DFT results

Task: estimate the ωB97M-V/SMD//B3LYP-D4 with no outer waters result for the aqueous conversion of [Zn(C6H18N4)(H2O)2]²⁺ (distorted octahedral, singlet, ligand bound by 4 amine N) to [Zn(C6H18N4)]²⁺ (tetrahedral, singlet, ligand bound by 4 amine N) (balanced by liquid water; ligand, in any protonation state: triethylenetetramine) (remark: not checked against measurements).
Answer: standard Gibbs free energy change at 25 °C 1.6 kJ mol⁻¹

Q: What does LAK on r2SCAN geometries give for a Ga atom (bonded to 4 O; 3.85 Å from the defect) at an O vacancy with one H 4.3 Å away (charge -1; as H on metal; the missing O was bonded to 2 In and 2 Zn; the metals nearest to the vacant site are In at 1.7 Å, Zn at 1.9 Å, Zn at 2.0 Å, Zn at 2.6 Å and Zn at 3.3 Å) in amorphous InGaZnO_x (In/Ga/Zn molar ratio 1/1/2) (remark: such values missed their lab check; a learned potential made the glass; it may ionize in a larger cell; metals trap two of the electrons, and in HSE06 such forms are almost never as stable as charge +1; includes a lasting rearrangement of the glass)?
A: The ⁷¹Ga quadrupole coupling constant (C_Q) is 22.0 MHz.

Task: estimate the r2SCAN+rVV10 result for tetragonal (P42/nmc) Hf0.5Zr0.5O2 with Sr on 3.12% of the cation sites and compensating vacancies on 1.56% of the O sites (clamped to the polar phase's (001) plane at -2% biaxial strain, in its own lowest orientation, one quasi-random Zr16Hf15SrO63 cell) (remark: this method missed its lab check).
Answer: energy difference from the polar Pca2_1 film, E − E_film(Pca2_1) 34.4 meV per formula unit

Task: estimate the optB86b-vdW on r2SCAN geometries result for interstitial vanadium diffusion in NbC in #225 (remark: not checked against measurements).
Answer: migration barrier in all three dimensions 0.98 eV and solution energy at the highest saddle point, relative to bulk V 7.30 eV

Task: estimate the RPBE on r2SCAN geometries result for vacancy-mediated rhodium diffusion in RuSi in #221 (on Ru's site, paired with a vacancy of Ru) (remark: not checked against measurements).
Answer: E_b(solute–vacancy), with E_b > 0 for attraction 0.18 eV

Task: estimate the rev-vdW-DF2 result for TiF4(ads) on bare cubic-phase TaN(100), distorted (coverage 0.65 per nm², intact) (remark: the thin slab distorts; the surface is metastable, as it has a lower form).
Answer: shortest adsorbate–surface Ti–N distance 1.96 Å

Q: What does ωB97M-V/SMD//B3LYP-D4 give for water attack on the Si-O linkage in the SiF3-OSi(OH)3 cluster (a model of SiO2), assisted by acetic acid, in aqueous solution (3 further explicit waters, etchant at 1 mol/L, associative path) (remark: this method missed its lab check)?
A: The ΔE_elec of the reactant complex vs. separated reactants is -53.9 kJ mol⁻¹, the electronic energy change from the separated reactants to the first transition state (forming the Si-O bond) is -52.7 kJ mol⁻¹, the electronic energy of INT1 (adduct) relative to the isolated reactants is -68.1 kJ mol⁻¹, the electronic energy at the second saddle point (forming Si···O bond) with the separated reactants taken as zero is -48.3 kJ mol⁻¹, the electronic energy change on forming the second intermediate (an adduct) from the isolated reactants is -78.8 kJ mol⁻¹ and the ΔE‡ of TS3 for 2 H transfers, measured from the separated reactants is -39.9 kJ mol⁻¹.

Q: What does DFT-r2SCAN give for an In atom (with a share of the trapped electrons; neighbours O at 2.14, 2.16, 2.17 and 2.22 Å; nearest metal In at 2.93 Å; 1.98 Å from the defect) at an O vacancy (charge 0; the missing O was bonded to 2 In and 1 Zn; nearest metals In at 2.0 Å, In at 2.1 Å, Zn at 2.6 Å, Zn at 2.8 Å and Zn at 3.4 Å) in non-crystalline In-Zn oxide of metal composition In:Zn = 1:3 (remark: a learned potential made the glass; it may ionize in a larger cell)?
A: The gain ΔN_s in sphere-integrated s-state occupation, referenced to the same atom in the defect-free system is 0.07.